Mo (Im-3m), Ru-F complex (substitutional Ru and off-center substitutional F on two Mo sites), 108-site supercell, 3.75 Å apart, on lattice sites 4.46 Å apart, sharing 2 host neighbours, F beside 5 Mo; RPBE on rescaled r²SCAN geometries (remark: the same calculation in r2SCAN missed its lab check on indium's pairs in Cu and Ag; may include binding to the vacancy beside F); E_bind (> 0 attractive, < 0 repulsive) 0.058 eV